Computed values

bare Ru(0001) surface, surface Ru atom (bonded to 9 Ru, and to C and Ru of the adsorbate; 0.1 Å below the adsorbate-free surface's top heavy atom) beside reacted tricarbonyl(2,3-dimethylbutadiene)ruthenium (split into C8H10O2Ru (on Ru) and CO (on Ru)), adsorbate coverage of 0.99 per nm²; PBEsol ΔSCF on r²SCAN+rVV10 geometries (remark: its lab check passed, but had no case like this; other products may be lower); Fermi-referenced Ru 3d5/2 XPS binding energy calibrated to a single measured peak 279.72 eV; Ru 3d5/2 core-level shift with respect to the substrate line -0.28 eV